DFT results

- PO2F (P2_12_12_1): r2SCAN and r2SCAN+rVV10 refractive index for light polarized along the a axis 1.549, refractive index for light polarized along the b axis 1.472, n (E ∥ c) 1.544